Computed values

- HfSn3Se3S5, sheet: DFT (r2SCAN) E_vac − E_CBM 5.75 eV
- PtNiSi2 (Pmc21): DFT (PBEsol) (remark: doubtful: it includes the strain energy of another functional's geometry) formation enthalpy -0.62 eV atom⁻¹
- cubic barium stannate (Pm-3m), neutral missing Sn atom, 40-atom cell, from the pure elements: MACE-MPA-0 (machine-learned potential) ΔE_f 9.22 eV
- hcp nickel (P63/mmc), (0001) face, 8.0 Å film: DFT (LDA) surface energy γ 2.41 J/m²; vs experiment: Ni (Fm-3m): mean surface energy 1.86 J/m² (in ultra high vacuum or helium)
- C54 titanium digermanide (Fddd), (001) face, 6.6 Å film: DFT (PBE) average nearest-neighbor distance 2.651 angstrom, z_max − z_min of the slab's atomic positions 4.593 angstrom, shortest interatomic distance d_min 2.581 angstrom
- Ta5NbN6 (P-6), neutral N vacancy, 36-atom cell: LAK mean density of states in a window of roughly ±0.4 eV centred on E_F 0.159 states/eV per atom
- Sn2SeTe (R-3m), (11-20) face, 10.8 Å film: DFT (PBEsol) surface energy γ 0.44 J/m²
- CoPd (R-3m), neutral N at an interstitial site, 32-atom cell, Pd-rich: PET-OMat-S (machine-learned potential) ΔE_f 0.83 eV